DFT results

According to PBEsol, NaAgAl2S2Te2 (space group C2) has a ΔHf of -0.7 eV/atom.
According to LDA, tetragonal PtSiP2 (space group P-4m2, tetragonal) has a ΔHf of -0.3 eV/atom.
At the r2SCAN level, hexagonal Hf4C2SbP (space group P-6m2, hexagonal) shows a ΔHf of -1.1 eV/atom.
According to PET-OMat-S (machine-learned potential), Ca2Se3 (space group I41md) has a ΔHf of -1.4 eV/atom.
At the MACE-MPA-0 (machine-learned potential) level, hexagonal HfMgB4 (space group P6/mmm, hexagonal) (1 + 1 superlattice) shows a ΔHf of -0.6 eV/atom.
At the BLYP level, tetragonal FeAuNi (space group I4mm, tetragonal) (remark: doubtful: it includes the strain energy of another functional's geometry) shows a ΔHf of 0.2 eV/atom.
According to r2SCAN, trigonal CoPdAg2In (space group P3m1, trigonal) has a ΔHf of 0.1 eV/atom.
At the BLYP level, tetragonal LaNaOSe (space group P4/nmm, tetragonal) (remark: doubtful: it includes the strain energy of another functional's geometry) shows a ΔHf of -2.4 eV/atom.
According to PET-OMAD-S (machine-learned potential), GaAl2Sb3 (space group C2221) has a ΔHf of -0.1 eV/atom.
According to PET-OMAD-S (machine-learned potential), orthorhombic AgGaSeTe (space group I212121, orthorhombic) has a ΔHf of -0.3 eV/atom.
At the LAK level, RbKBaSrI6 (space group R3) (remark: doubtful: it includes the strain energy of another functional's geometry) shows a ΔHf of -2.0 eV/atom.
According to rVV10, trigonal HfMoTi2S8 (space group P3m1, trigonal) has a ΔHf of -1.3 eV/atom.
According to r2SCAN, Ca2IrNiO6 (space group I4/m) (remark: doubtful: the cell isn't fully relaxed) has a ΔHf of -1.9 eV/atom.
At the HSE06 level, tetragonal CdGa2PbAs4 (space group I-42m, tetragonal) shows a ΔHf of -0.2 eV/atom.
At the RPA@r2SCAN level, VTi2SiC4 (space group P3m1) shows a ΔHf of 0.0 eV/atom.
According to PBEsol, CoRh2In (space group Fm-3m) has a ΔHf of 0.0 eV/atom.